Computed values

Calculations on the F-43m phase of AlP with Be-for-Al substitution at 6.25% of the Al positions (doping level 1.5×10²¹ cm⁻³) (neutral dopants on a regular lattice, r2SCAN cell of the dopant-free crystal, SOC off) with HSE06 on r²SCAN geometries (remark: not checked against measurements) yield a Fermi level below the valence band edge (undoped host with as many holes in rigid bands) of 0.216 eV and a density of states at the Fermi level (undoped host with as many holes in rigid bands) of 1e+22 per eV per cm³.
Calculations on heavily doped ZnSe (F-43m) with 1.56% substitution of Zn by Na ([Na] = 3.4×10²⁰ cm⁻³) (neutral dopants on a regular lattice, r2SCAN cell of the dopant-free crystal, SOC off) with LAK on r²SCAN geometries (remark: not checked against measurements) yield a Fermi level below the valence band edge (undoped host with as many holes in rigid bands) of 0.089 eV and a density of states at the Fermi level (undoped host with as many holes in rigid bands) of 5.8e+21 per eV per cm³.
Calculations on the F-43m phase of BAs with Ge-for-As substitution at 3.12% of the As positions (doping level 1.1×10²¹ cm⁻³) (neutral dopants on a regular lattice, r2SCAN cell of the dopant-free crystal, SOC off) with r2SCAN meta-GGA (remark: not checked against measurements) yield a Fermi level below the valence band edge (undoped host with as many holes in jellium) of 0.390 eV.
With HSE06 on r²SCAN geometries, we obtain for heavily doped SiGe (F-43m) with 3.12% substitution of Ge by Zn ([Zn] = 7.3×10²⁰ cm⁻³) (periodically doped ordered alloy, neutral impurities, r2SCAN cell parameters from before doping, excluding SOC) (remark: not checked against measurements) a Fermi level below the valence band edge (undoped host with as many holes in rigid bands) of 0.446 eV and a density of states at the Fermi level (undoped host with as many holes in rigid bands) of 5.4e+21 per eV per cm³.
With LAK on r²SCAN+rVV10 geometries, we obtain for the 2H polytype of MoSe2 (P63/mmc) with antimony replacing 6.25% of the selenium (2.0×10²¹ dopant atoms per cm³) (layered bulk, neutral dopants in a periodic supercell, undoped r2SCAN+rVV10 lattice parameters, without SOC) (remark: not checked against measurements) a Fermi level below the valence band edge (undoped host with as many holes in rigid bands) of 0.464 eV and a density of states at the Fermi level (undoped host with as many holes in rigid bands) of 1.3e+22 per eV per cm³.
With TASK on r²SCAN geometries, we obtain for the F-43m phase of AlAs with Mg-for-Al substitution at 6.25% of the Al positions (doping level 1.4×10²¹ cm⁻³) (neutral dopants on a regular lattice, r2SCAN cell of the dopant-free crystal, SOC off) (remark: not checked against measurements) a Fermi level below the valence band edge (undoped host with as many holes in rigid bands) of 0.232 eV and a density of states at the Fermi level (undoped host with as many holes in rigid bands) of 8.8e+21 per eV per cm³.
Calculations on the F-43m phase of AlAs with Ge-for-As substitution at 6.25% of the As positions (doping level 1.4×10²¹ cm⁻³) (neutral dopants on a regular lattice, r2SCAN cell of the dopant-free crystal, SOC off) with LAK on r²SCAN geometries (remark: not checked against measurements) yield a Fermi level below the valence band edge (undoped host with as many holes in jellium) of 0.230 eV.
With r²SCAN on r²SCAN+rVV10 geometries, we obtain for Mo-site-doped 2H-MoTe2 (P63/mmc) with an atomic ratio V/(Mo + V) of 4.17% (5.4×10²⁰ cm⁻³) (layered bulk, neutral dopants in a periodic supercell, undoped r2SCAN+rVV10 lattice parameters, without SOC) (remark: not checked against measurements; the sampled k-points may miss some valleys) a Fermi level below the valence band edge (undoped host with as many holes in jellium) of 0.138 eV.
Calculations on heavily doped ZnTe (F-43m) with 3.12% substitution of Te by Sb ([Sb] = 5.6×10²⁰ cm⁻³) (ordered doping with neutral centers, lattice parameters constrained to undoped r2SCAN+rVV10 values, excluding spin-orbit coupling) with LAK on r²SCAN geometries (remark: not checked against measurements) yield a Fermi level below the valence band edge (undoped host with as many holes in rigid bands) of 0.161 eV and a density of states at the Fermi level (undoped host with as many holes in rigid bands) of 5.2e+21 per eV per cm³.
With r2SCAN meta-GGA, we obtain for BP (F-43m) with Si on 3.12% of the P sites (1.3×10²¹ cm⁻³) (periodic array of neutral dopants, at the undoped r2SCAN lattice, no spin-orbit coupling) (remark: not checked against measurements) a Fermi level below the valence band edge of 0.334 eV and a Fermi level below the conduction band edge of 1.655 eV.
With TASK on r²SCAN geometries, we obtain for the F-43m phase of BP with Ge-for-P substitution at 3.12% of the P positions (doping level 1.3×10²¹ cm⁻³) (neutral dopants on a regular lattice, r2SCAN cell of the dopant-free crystal, SOC off) (remark: not checked against measurements) a Fermi level below the valence band edge (undoped host with as many holes in jellium) of 0.404 eV.
With TASK on r²SCAN geometries, we obtain for heavily doped AlSb (F-43m) with 3.12% substitution of Al by Mg ([Mg] = 5.4×10²⁰ cm⁻³) (ordered doping with neutral centers, lattice parameters constrained to undoped r2SCAN+rVV10 values, excluding spin-orbit coupling) (remark: not checked against measurements) a Fermi level below the valence band edge (undoped host with as many holes in rigid bands) of 0.181 eV and a density of states at the Fermi level (undoped host with as many holes in rigid bands) of 4.5e+21 per eV per cm³.
Calculations on heavily doped InSb (F-43m) with 6.25% substitution of Sb by Si ([Si] = 9.0×10²⁰ cm⁻³) (ordered doping with neutral centers, lattice parameters constrained to undoped r2SCAN+rVV10 values, excluding spin-orbit coupling) with r2SCAN meta-GGA (remark: not checked against measurements) yield a Fermi level below the valence band edge (undoped host with as many holes in rigid bands) of 0.307 eV and a density of states at the Fermi level (undoped host with as many holes in rigid bands) of 4.8e+21 per eV per cm³.
Calculations on heavily doped GaAs (F-43m) with 3.12% substitution of As by Sn ([Sn] = 6.9×10²⁰ cm⁻³) (neutral dopants on a regular lattice, r2SCAN cell of the dopant-free crystal, SOC off) with TASK on r²SCAN geometries (remark: not checked against measurements) yield a Fermi level below the valence band edge of 0.194 eV and a Fermi level below the conduction band edge of 1.547 eV.
Calculations on GaAlAs2 (P-4m2) at a substitutional C doping level of 1.4×10²¹/cm³ (6.25% of As positions) (periodically doped ordered alloy, neutral impurities, r2SCAN cell parameters from before doping, excluding SOC) with HSE06 on r²SCAN geometries (remark: not checked against measurements) yield a Fermi level below the valence band edge (undoped host with as many holes in jellium) of 0.297 eV.
With TASK on r²SCAN geometries, we obtain for the P-4m2 phase of Si3Ge with thallium substituted for 2.08% of its silicon atoms (7.5×10²⁰ dopants per cm³) (ordered (non-random) alloy, ordered array of neutral dopants, site adjacent to 2 Si and 2 Ge atoms, undoped-host r2SCAN cell, site point group C2v, SOC off) (remark: not checked against measurements; another form is close in energy, and other methods may prefer it) a Fermi level below the valence band edge (undoped host with as many holes in rigid bands) of 0.318 eV and a density of states at the Fermi level (undoped host with as many holes in rigid bands) of 4e+21 per eV per cm³.
Calculations on S-site-doped 2H-WS2 (P63/mmc) with an atomic ratio N/(S + N) of 1% (3.7×10²⁰ cm⁻³) (layered bulk, neutral dopants in a periodic supercell, undoped r2SCAN+rVV10 lattice parameters, without SOC) with r²SCAN on r²SCAN+rVV10 geometries (remark: not checked against measurements) yield a Fermi level below the valence band edge of 0.192 eV and a Fermi level below the conduction band edge of 1.268 eV.
With r2SCAN meta-GGA, we obtain for heavily doped InAs (F-43m) with 3.12% substitution of In by Ca ([Ca] = 5.6×10²⁰ cm⁻³) (ordered doping with neutral centers, lattice parameters constrained to undoped r2SCAN+rVV10 values, excluding spin-orbit coupling) (remark: not checked against measurements) a Fermi level below the valence band edge of 0.156 eV and a Fermi level below the conduction band edge of 0.390 eV.